First-principles data

With r²SCAN+U, we obtain for VRa$_{2}$NF$_{6}$ (space group Cmmm, No. 65) a mass density of 4.07 g/cm^3 and a signed distance to the hull of all other phases (positive above) of 87 meV/atom.
With r²SCAN+D3, we obtain for CuZr$_{2}$H$_{2}$ (space group I4/mmm, No. 139) a theoretical energy gap of 0.00 eV.
Calculations on ScLiF$_{4}$ (space group I$\bar{4}$m2, No. 119) with r²SCAN yield a heat of formation of -3.85 eV/atom.
Calculations on CrAuTe$_{2}$ (space group R$\bar{3}$m, No. 166) with r²SCAN yield a mass density of 7.37 g/cm^3, a signed distance to the hull of all other phases (positive above) of 52 meV/atom and an atomization energy per atom of 3.13 eV/atom.
Calculations on Au$_{4}$Zr (space group Pnma, No. 62) with r²SCAN yield a mass density of 16.16 g/cm^3, a signed distance to the hull of all other phases (positive above) of -26 meV/atom, an atomization energy per atom of 4.34 eV/atom and a density of states at the Fermi level of 0.355 per eV per atom.
With r²SCAN+rVV10, we obtain for AgCs$_{2}$H (space group R$\bar{3}$m, No. 166) a total magnetic moment per atom of 0.00 μB/atom.
Calculations on GaGeTe (space group R$\bar{3}$m, No. 166) with a fit to the RPA's screening (on r²SCAN's bands) yield a range-separation parameter μ of 1.15 Å⁻¹.
With r²SCAN, we obtain for Pt$_{4}$Pd$_{4}$Hf (space group I4/mmm, No. 139) a total magnetic moment per atom of 0.00 μB/atom.
Calculations on BeLi$_{2}$P$_{4}$O$_{12}$ (space group P$\bar{4}$2$_{1}$c, No. 114) with r²SCAN yield a heat of formation of -2.44 eV/atom.
Calculations on Cd$_{4}$NaAs$_{3}$ (space group R$\bar{3}$m, No. 166) with HSE06 yield a heat of formation of -0.28 eV/atom.
With r²SCAN, we obtain for Be$_{4}$Ni$_{2}$Co$_{3}$P (space group P4mm, No. 99) a volume of 8.8 Å³ per atom.
Calculations on TiFe$_{3}$Ba$_{4}$O$_{12}$ (space group Cm, No. 8) with r²SCAN yield a total magnetic moment per atom of 0.00 μB/atom.
Calculations on Rh2IrPt (space group P-6m2) with r²SCAN yield a theoretical energy gap of 0.00 eV.
Calculations on LiNiFeF6 (space group P42nm) with r²SCAN yield a largest site-resolved magnetic moment of 4.01 Bohr magnetons, a magnetisation μ$_{0M}$ of 0.36 T and a lowest energy among non-FM spin configurations, referenced to FM of -49 meV per magnetic atom.
Calculations on Cs$_{3}$N$_{5}$O$_{4}$ (space group Imm2, No. 44) with HSE06 yield a total magnetic moment per atom of 0.00 μB/atom.
Calculations on ReMnNdO$_{6}$ (space group P2$_{1}$, No. 4) with r²SCAN+U yield a volume of 13.3 Å³ per atom.
With r²SCAN+rVV10, we obtain for B20 OsSi a total magnetic moment per atom of 0.00 μB/atom.
With r²SCAN, we obtain for Ni$_{2}$PaB$_{2}$ (space group I4/mmm, No. 139) a heat of formation of -0.45 eV/atom.
Calculations on GaHfCu$_{2}$ (space group Fm$\bar{3}$m, No. 225) with r²SCAN yield a volume of 14.5 Å³ per atom.
With rev-vdW-DF2, we obtain for Br5 Na1 Te1 Y2 (space group Pm, #6) a mass density of 4.77 g/cm^3 and a signed distance to the hull of all other phases (positive above) of 57 meV/atom.
Calculations on LuCoGa5 (space group P4/mmm) with PBE yield a volume of 17.0 Å³ per atom.
With HSE06, we obtain for γ-SnF2 (space group P41212) a theoretical minimum vertical gap between the valence and conduction bands of 4.87 eV.
With PBE, we obtain for UBaRbTe$_{3}$ (space group C2/m, No. 12) a mass density of 5.67 g/cm^3, a signed distance to the hull of all other phases (positive above) of 30 meV/atom and an atomization energy per atom of 3.83 eV/atom.
With r²SCAN, we obtain for MgK$_{2}$F$_{4}$ (space group I4/mmm, No. 139) a total magnetic moment per atom of 0.00 μB/atom.